First-principles data

compound & symmetry & case & method & result \\
\hline
Hf1 Te6 Ti1 Zr1 & P312, no. 149 & - & rVV10 & lowest ω_opt(Γ) (< 0 if imaginary) 60.84 cm^-1 \\
ordered Mg0.4Cd0.2Zn0.4Te & I-4m2, no. 119 & - & HSEsol & lowest ω_opt(Γ) (< 0 if imaginary) 34.91 cm^-1 \\
Hf1 In1 Zr1 & P4/nmm, no. 129 & - & PBEsol & lowest ω_opt(Γ) (< 0 if imaginary) 68.19 cm^-1 \\
ordered MoSSe0.5Te0.5 & P3m1, no. 156 & - & r²SCAN+rVV10 & lowest ω_opt(Γ) (< 0 if imaginary) 27.00 cm^-1 \\
Cs1 Na2 Nb1 O4 & I-42m, no. 121 & -1% biaxial strain in the (001) plane & PBEsol & lowest ω_opt(Γ) (< 0 if imaginary) 93.16 cm^-1; direction-averaged optical dielectric constant 3.025; directionally averaged long-wavelength refractive index 1.739; Δn (n_e − n_o) 0.011 \\
Ni1 O3 Sn1 & R-3, no. 148 & -2.25% uniaxial strain along [11-20], other dimensions held & r2SCAN & lowest ω_opt(Γ) (< 0 if imaginary) 150.5 cm^-1 \\
Cl2 Cu1 O2 Sn2 & C2/m, no. 12 & - & r²SCAN+rVV10 & lowest ω_opt(Γ) (< 0 if imaginary) 28.43 cm^-1 \\
ordered In0.5Ga0.25Al0.25Se & C2, no. 5 & +4.5% biaxial strain in the (001) plane & PBEsol & lowest ω_opt(Γ) (< 0 if imaginary) 25.86 cm^-1; direction-averaged optical dielectric constant 9.800; directionally averaged long-wavelength refractive index 3.131 \\